Simulation summary

reaction 2 Co(acac)2(g) + 9 AlH3(N(CH3)3)(g) → Co2Al9(s) + 5 N(CH3)3(g) + 4 CH3CHCH2(g) + 4 C2H4(g) + 4 HCN(g) + 8 CO(g) + 47/2 H2(g), acac: acetylacetonate by rev-vdW-DF2 (remark: this method missed its lab check, putting depositions too far uphill) -> electronic energy of reaction 18.82 eV, reaction free energy at 200 °C with each gas at 1 bar -9.92 eV, reaction free energy at 300 °C with each gas at 1 bar -15.09 eV, reaction free energy at 400 °C with each gas at 1 bar -20.28 eV
gas-phase reaction InH3(OMe2) → InH3 + Me2O by PBE0-D3(BJ) -> In-O bond distance to the departing ligand in the reactant complex 2.385 Å, sum of Wiberg-Mayer bond orders to the leaving ligand 0.25, relaxed force constant of the dissociating bond 51 N/m, q_Bader(leaving ligand) in the reactant 0.04 e, vertical electronic dissociation energy (unrelaxed fragments) 65 kJ/mol
AlCu (C2/m), Si substituting for Cu, Cu site, Wyckoff position 4i, nearest neighbor Al at 2.49 Å, β = 125° by r2SCAN meta-GGA (remark: not checked against measurements) -> formation energy above that of the most favorable Si site, at the Cu-rich extreme where the formation energy of a native defect falls to zero 1.00 eV, formation energy above that of the most favorable Si site, at the Al-rich extreme where the formation energy of a native defect falls to zero 0.27 eV, formation energy relative to the most stable Si site, at the midpoint of the chemical potential range 0.55 eV
clean Cu(100), ordered monolayer of the phosphonic acid C8H19O3P (R-PO(OH)2 → RPO3* + H2, R = octyl) by BEEF-vdW on rev-vdW-DF2 geometries (remark: this kind of calculation missed its lab check) -> molecular areal density of lowest energy per molecule (candidates 3.94, 4.51 and 5.26) 3.94 molecules/nm²